Computed values

formula & space group & system & theory & remark & result \\
\hline
TaPd2Au & Fmmm & - & HSE & - & theoretical band gap 0.00 eV \\
YGeBi & Cmcm & neutral bismuth vacancy, 30-atom cell, from the pure elements & PET-OMAD-S (machine-learned potential) & - & formation energy -0.20 eV \\
ordered Cd$_{0.75}$Zn$_{0.25}$Te(110) & Pmc2$_{1}$ & 8.6 Å film & r²SCAN & - & electron affinity 3.64 eV \\
ordered Sc$_{2}$In$_{0.5}$Al$_{0.5}$ & - & (11-20) film, about 7 Å thick, with Ga for the outermost Al & HSE & doubtful: this k-mesh is coarse for a metal & work function 3.89 eV \\